ScTaO₄ [I4₁/a] / r2SCANh / formation energy: -3.48 eV per atom
rock-salt YN [Fm-3m], temperature: 300 / Boltzmann equation in PET-MAD, on a structure that the potential relaxed and DFT didn't / mean lattice thermal conductivity at 300 K by the Boltzmann equation in a learned potential: 16.66 W/(m K) / lattice thermal conductivity in its best direction at 300 K by the Boltzmann equation in a learned potential: 16.66 W/(m K) / lattice thermal conductivity in its worst direction at 300 K by the Boltzmann equation in a learned potential: 16.66 W/(m K) / ratio of the best direction's lattice thermal conductivity to the worst's at 300 K by the Boltzmann equation in a learned potential: 1.00 / mean lattice thermal conductivity with one isotope of each element at 300 K by the Boltzmann equation in a learned potential: 16.66 W/(m K) / mean width of the phonons, as a share of their frequency, at 300 K by the Boltzmann equation in a learned potential: 1.96 %
As2Te2Se [P21/c] / r2SCAN+rVV10 / formation energy: -0.02 eV per atom
Tl2GeS4 [P21/c] / r2SCAN+rVV10 / bulk modulus: 20 GPa
Cs₂CoTeO₆ [P3̄m1] / r2SCAN+U / shear modulus: 17 GPa / Young's modulus: 45 GPa
Sc₂Mg₁₂N₃ [R3̄m], spin-orbit: if heavy / r2SCAN meta-GGA / resistivity at 300 K of a square wire 8 nm wide in r2SCAN, with any correction for spin-orbit coupling: 15.0 μΩ cm
PtSi2P2 [C2/c] / r2SCAN meta-GGA / density: 6.05 g/cm³ / cohesive energy: 4.74 eV/atom
Ca₂FeOsO₆ [P2₁/m] / r2SCAN+U / shear modulus: 85 GPa / Young's modulus: 220 GPa